ωB97M-V/SMD//B3LYP-D4 run on second intermediate in the aqueous cleavage of the Zn-O bond of Zn(OH)(H2O)2-OGa(OH)2(H2O) (a cluster model of an oxide of In, Ga, Zn or Sn, such as IGZO or ITO) by oxalic acid, 3 further explicit waters, etchant at 1 mol/L, a path on which the metal first binds the new group; at this point: with the bond whole and a new group other than water on the metal finished: bond order (Wiberg) of the Zn–O linkage to the departing fragment = 0.12